{"compound": "H_i point defect near the interface of a-Hf0.5Zr0.5O2 on a-SiO2", "system": "depth of 4.5 Å in amorphous Hf0.5Zr0.5O2 from interface 1, 1 O neighbor(s) in charge state +2, 1 Hf and 1 Zr neighbor(s) in charge state -2", "method": "DFT-r2SCAN", "remark": "one site in one model; one charge is only metastable; the glass itself may hold the carrier; its depth differs with its charge; the same calculation in HSE06 missed its lab check", "thermodynamic transition level ε(-1/-2) relative to the valence band maximum of amorphous Hf0.5Zr0.5O2 [eV]": 4.39}
{"compound": "TiN(111) ending in a complete oxygen layer at the would-be nitrogen sites, with every third O atom bonded to H", "system": "reaction RuCp2 → C10H9Ru* + H* (by C-H scission; RuCp2 = bis(cyclopentadienyl)ruthenium), supercell area 0.93 nm², p_gas = 10 Pa", "method": "transition-state theory on optB88-vdW//r2SCAN+rVV10", "remark": "r2SCAN+rVV10 missed its lab check on sticking probabilities; a structure isn't fully relaxed; with estimated vibrations", "log10 of the surface reaction rate constant relative to the adsorbed state, k in s⁻¹, T = 250 °C": -19.6}
{"compound": "amorphous Al2O3 surface with an OH density of 7.2 nm⁻²", "system": "reaction ZnEt2 → ZnEt* + Et* (ZnEt2 = diethylzinc), surface cell area 1.11 nm²", "method": "optB88-vdW//r2SCAN+rVV10", "remark": "r2SCAN+rVV10 missed its lab check on barriers; a higher saddle may lie on the way; a lower path may exist; one patch of a glass that a learned potential made; other bonds change too; the slab has a lower form", "ΔE‡ (from the adsorbed state) [eV]": 1.36, "transition-state energy relative to the separated reactants [eV]": 0.27}
{"compound": "InGaZnO4 (amorphous, quench rate = 270 K/ps)", "system": "H atom (of a hydroxyl; nearest O at 0.978 and 1.86 Å; its O has Zn at 2.06 Å (which has 4 O), In at 2.11 Å (5 O), Zn at 2.26 Å (5 O)) at interstitial H (charge +1; as a hydroxyl; nearest metals Zn at 2.2 Å, Ga at 2.4 Å, Zn at 2.6 Å, Zn at 2.7 Å and In at 2.7 Å)", "method": "LAK on r2SCAN geometries", "remark": "such values missed their lab check, which had only other elements; a learned potential made the glass", "nuclear quadrupole coupling constant C_Q of ²H [MHz]": 0.247, "EFG asymmetry parameter η": 0.14}
{"compound": "tetragonal (P42/nmc) Hf0.5Zr0.5O2 with Ga on 6.25% of the cation sites and Ta on 6.25% of the cation sites", "system": "stress-free, one quasi-random Hf14Zr14Ga2Ta2O64 cell", "method": "DFT-PBEsol", "remark": "the same calculation in r2SCAN+rVV10 missed its lab check; the tetragonal cell has distorted in this method", "energy referenced to the polar Pca21 structure [meV per formula unit]": 20.0}
{"compound": "Si(111), with one H on each top Si atom", "system": "etch step (*Si)GeF3 + HF(g) → *SiH + GeF4(g) (HF breaking the last Ge-Si back bond), 1.15 nm² cell", "method": "r2SCAN+rVV10", "newly formed Si–H bond distance in the product state [Å]": 1.50}
{"compound": "isolated neutral Ni–Os atom pair", "system": "lowest-lying state found, unrestricted orbitals", "method": "scalar-relativistic r2SCAN", "net number of unpaired electrons at 0.9 Å": 2, "net number of unpaired electrons at 1 Å": 2, "net number of unpaired electrons at 1.1 Å": 2, "net number of unpaired electrons at 1.2 Å": 2, "net number of unpaired electrons at 1.3 Å": 2, "net number of unpaired electrons at 1.4 Å": 2}
{"compound": "gaseous SiH2(NMe3)", "system": "name: dihydrido(trimethylamine)silicon", "method": "CCSD(T)//ωB97X-D3(BJ)", "remark": "not checked against measurements; the ion is at best metastable; a dipole-bound anion wouldn't show in this basis", "adiabatic EA (anion relaxes to weakly associated fragments) [eV]": -0.17}